DFT results

Calculations on a single Zn adatom on monolayer WSe2 with r2SCAN+rVV10 yield an adatom–Se bond length (shortest) at the most stable site of 3.47 angstrom, a vertical adatom height in the most favourable adsorption site, referenced to the clean surface's outermost atom of 2.91 angstrom, a Bader charge at the lowest-energy site of 0.05 e and an adatom local spin magnetic moment, magnitude, by Hirshfeld analysis at the energetically most favorable site of 0.00 Bohr magnetons.